GGA-PBEsol run on a 5-atom Mg cluster on bare RuO2(110), lowest flat-lying form (remark: the slab's magnetism may be an artefact) finished: shortest Mg-Mg distance within the cluster = 2.83 Å, shortest distance to a surface O atom = 1.97 Å, net Bader charge on the cluster = 6.87 e, net Hirshfeld spin moment on the cluster = 0.0 μB, adhesion energy against the free cluster frozen in this shape (positive if bound) = 13.65 eV
r2SCAN+rVV10 run on Mg_4 cluster supported on a MoTe2 monolayer, lowest heaped or upright form finished: shortest Mg-Mg distance within the cluster = 2.87 Å, shortest distance to a surface Te atom = 2.93 Å, net Bader charge on the cluster = 2.36 e, net Hirshfeld spin moment on the cluster = 0.0 μB, adhesion energy against the free cluster frozen in this shape (positive if bound) = 2.21 eV